brookite titanium(IV) oxide, small electron polaron | r²SCAN (remark: no self-trapped carrier was found) | energy gain of the trapped state over the delocalized state: 0.00 eV
AgBiCr2O8 (I-4, no. 82), small hole polaron | r²SCAN (remark: By its imaginary polar vibration the perfect crystal would distort at 0 K, and these numbers are for the undistorted form) | energy gain of the trapped state over the delocalized state: 0.42 eV | trap level above the valence band edge: 1.00 eV | structural distortion energy ΔE_dist: 0.58 eV | hopping activation energy E_a: 0.15 eV
LiAsSe2 (Cc), self-trapped hole | r²SCAN (remark: no self-trapped carrier was found) | energy gain of the trapped state over the delocalized state: 0.00 eV
GaAl3As4 (P-43m, no. 215), small electron polaron | r²SCAN (remark: no self-trapped carrier was found) | energy gain of the trapped state over the delocalized state: 0.00 eV
post-perovskite magnesium metagermanate (Cmcm, no. 63), small hole polaron | r²SCAN | energy gain of the trapped state over the delocalized state: 0.98 eV | trap level above the valence band edge: 2.47 eV | structural distortion energy ΔE_dist: 1.49 eV
4H-stannic sulfide, small electron polaron | r²SCAN+rVV10 (remark: no self-trapped carrier was found) | energy gain of the trapped state over the delocalized state: 0.00 eV
Ba4O3 (P-43m, no. 215), small electron polaron | r²SCAN+rVV10 (remark: no self-trapped carrier was found) | energy gain of the trapped state over the delocalized state: 0.00 eV
C16H14CuIN2S3 (P-1, no. 2), small electron polaron | r²SCAN+rVV10 | energy gain of the trapped state over the delocalized state: 0.06 eV | level position below the CBM: 0.29 eV | structural distortion energy ΔE_dist: 0.23 eV
thortveitite (Sc2Si2O7) (C2/m), self-trapped hole | r²SCAN | energy gain of the trapped state over the delocalized state: 0.85 eV | trap level above the valence band edge: 2.11 eV | structural distortion energy ΔE_dist: 1.26 eV | hopping activation energy E_a: 0.39 eV
C6H6NNaO3S (P21/c, no. 14), small electron polaron | r²SCAN+rVV10 | energy gain of the trapped state over the delocalized state: 0.38 eV | level position below the CBM: 1.05 eV | structural distortion energy ΔE_dist: 0.67 eV | hopping activation energy E_a: 0.18 eV
BeSeO3·H2O (P212121, no. 19), small electron polaron | r²SCAN | energy gain of the trapped state over the delocalized state: 1.43 eV | level position below the CBM: 3.76 eV | structural distortion energy ΔE_dist: 2.33 eV
strontium orthogermanate (Fddd, no. 70), small hole polaron | r²SCAN | energy gain of the trapped state over the delocalized state: 0.73 eV | trap level above the valence band edge: 2.05 eV | structural distortion energy ΔE_dist: 1.32 eV
C2H8NNaO6P2 (P-1, no. 2), small hole polaron | r²SCAN+rVV10 | energy gain of the trapped state over the delocalized state: 1.06 eV | trap level above the valence band edge: 2.76 eV | structural distortion energy ΔE_dist: 1.70 eV
Sr4AlNbO8 (P21/c), self-trapped hole | r²SCAN | energy gain of the trapped state over the delocalized state: 0.84 eV | trap level above the valence band edge: 1.98 eV | structural distortion energy ΔE_dist: 1.14 eV
MgHgCd2Se4 (I-42m, no. 121), small hole polaron | r²SCAN+rVV10 (remark: no self-trapped carrier was found) | energy gain of the trapped state over the delocalized state: 0.00 eV
WMoS4 (P-6m2, no. 187), small hole polaron | r²SCAN+rVV10 (remark: no self-trapped carrier was found) | energy gain of the trapped state over the delocalized state: 0.00 eV
BaCa2MgSi2O8 (P-3), self-trapped hole | r²SCAN | energy gain of the trapped state over the delocalized state: 1.03 eV | trap level above the valence band edge: 2.64 eV | structural distortion energy ΔE_dist: 1.61 eV | hopping activation energy E_a: 0.10 eV
SrLaAsSe (R3m, no. 160), small electron polaron | r²SCAN+rVV10 (remark: no self-trapped carrier was found) | energy gain of the trapped state over the delocalized state: 0.00 eV
AcBi3S6 (P21/m), self-trapped hole | r²SCAN+rVV10 (remark: no self-trapped carrier was found) | energy gain of the trapped state over the delocalized state: 0.00 eV
AgCuHgSiSe4 (I-4), self-trapped hole | r²SCAN (remark: no self-trapped carrier was found) | energy gain of the trapped state over the delocalized state: 0.00 eV
wollastonite (CaSiO3) (P-1), self-trapped electron | r²SCAN (remark: no self-trapped carrier was found) | energy gain of the trapped state over the delocalized state: 0.00 eV
Ca3Al3NbSi2O14 (P321, no. 150), small electron polaron | r²SCAN | energy gain of the trapped state over the delocalized state: 0.92 eV | level position below the CBM: 2.33 eV | structural distortion energy ΔE_dist: 1.41 eV | hopping activation energy E_a: 0.36 eV
K3(SeO4)F (I4/mcm), self-trapped hole | r²SCAN | energy gain of the trapped state over the delocalized state: 1.02 eV | trap level above the valence band edge: 2.61 eV | structural distortion energy ΔE_dist: 1.59 eV
Li3BS3 (Pnma), self-trapped hole | r²SCAN | energy gain of the trapped state over the delocalized state: 0.45 eV | trap level above the valence band edge: 1.57 eV | structural distortion energy ΔE_dist: 1.12 eV
strontium titanium trioxide (P4mm, no. 99), small hole polaron | r²SCAN (remark: By its imaginary polar vibration the perfect crystal would distort at 0 K, and these numbers are for the undistorted form) | energy gain of the trapped state over the delocalized state: 0.14 eV | trap level above the valence band edge: 0.80 eV | structural distortion energy ΔE_dist: 0.66 eV
GaAl4P5 (Imm2, no. 44), small hole polaron | r²SCAN (remark: no self-trapped carrier was found) | energy gain of the trapped state over the delocalized state: 0.00 eV
Pb2SmAl3O8 (Pn-3m, no. 224), small electron polaron | r²SCAN (remark: The perfect crystal gains by a distortion that a defect or a carrier set off in another calculation, so it is probably unstable at 0 K, and these numbers are for the undistorted form) | energy gain of the trapped state over the delocalized state: 0.24 eV | level position below the CBM: 1.35 eV | structural distortion energy ΔE_dist: 1.11 eV
Sr2GaSiP (P21/m, no. 11), small electron polaron | r²SCAN+rVV10 (remark: no self-trapped carrier was found) | energy gain of the trapped state over the delocalized state: 0.00 eV
Rb2TbYO4 (P-3m1), self-trapped electron | r²SCAN (remark: no self-trapped carrier was found) | energy gain of the trapped state over the delocalized state: 0.00 eV
Cd4TeSe3 (P-43m, no. 215), small electron polaron | r²SCAN+rVV10 (remark: no self-trapped carrier was found) | energy gain of the trapped state over the delocalized state: 0.00 eV
Bi2In4S9 (P-3c1, no. 165), small hole polaron | r²SCAN (remark: no self-trapped carrier was found) | energy gain of the trapped state over the delocalized state: 0.00 eV
Ba3(VO)2(PO4)4 (P-1), self-trapped electron | r²SCAN | energy gain of the trapped state over the delocalized state: 0.70 eV | level position below the CBM: 1.49 eV | structural distortion energy ΔE_dist: 0.79 eV | hopping activation energy E_a: 0.20 eV